Crystal & Symmetry & System & Method & Computed min. direct gap [eV] \\
\hline
ordered Cd$_{0.25}$Hg$_{0.75}$Se$_{0.5}$Te$_{0.5}$ & R3m & (11-20)-oriented surface, 6.7-Å-thick slab & HSE12 & 1.803 \\
SrGeSe$_3$ & C2/m & (001)-oriented surface, 14.1-Å-thick slab & HSE06 & 2.496 \\
Cu2SnS2Se & Cmc21 & (110) surface, 11.6 Å film & N12-SX & 0.641 \\
CsAlCl4 & Pnma & (100) surface, 11.6 Å film & r2SCAN & 6.168 \\
In$_4$N$_3$As & P3m1 & (11-20)-oriented surface, 5.5-Å-thick slab & PBEsol+D3(BJ) & 0.367 \\
AgYS$_2$ & C2/m & (001)-oriented surface, 12.2-Å-thick slab & HISS+SOC & 2.296 \\
Mo3Re2S7Te3 & Cm & - & HSE06+D3(BJ) & 0.987 \\
GaGe$_2$Sb & I-42d & (110)-oriented surface, 4.2-Å-thick slab & HSE06 & 0.336 \\
ordered Rb$_2$Se$_{0.5}$Te$_{0.5}$ & R-3m & (11-20)-oriented surface, 5.8-Å-thick slab & N12-SX & 2.291 \\
TlKO & C2/m & (010)-oriented surface, 5.4-Å-thick slab & HSEsol & 1.497 \\
β-GaNaO$_2$ & - & (010)-oriented surface, 7.2-Å-thick slab & HSE06 & 4.076 \\
B$_5$P$_2$AsSb$_2$ & C2 & (100)-oriented surface, 15.3-Å-thick slab & HSE06 & 0.845 \\